DFT results

compound & symmetry & system & theory & remark & result \\
\hline
La6Ir2PtNi & R3 & neutral Ir vacancy (next to 6 La and 1 Ni), 30-atom cell & PBEsol & - & density of electronic states g(E) within roughly 0.4 eV on either side of the Fermi level 0.879 states/eV per atom \\
Cu$_{3}$MoTi$_{4}$ & P4/mmm, #123 & - & SOGGA11 & - & density of electronic states g(E) within roughly 0.4 eV on either side of the Fermi level 1.143 states/eV per atom; spin polarization near the Fermi level 3.30 %; highest spin moment of any atom 0.491 Bohr magnetons \\
B20 CrGe & P213 & (001) surface, 7.1 Å film & PBEsol & doubtful & average nearest-neighbour interatomic distance 2.353 Å; distance between the top and bottom atomic planes of the slab 5.831 Å; shortest interatomic distance d$_{min}$ 2.206 Å \\
Al$_{4}$InP$_{2}$As$_{3}$ & I$\bar{4}$m2, #119 & neutral aluminum on the arsenic site ($\mathrm{Al_{As}}$) (next to 2 Al and 2 In), 30-atom cell, chemical potentials of the pure elements & SevenNet-l3i5 (machine-learned potential) & - & E$_{form}$ 2.15 eV \\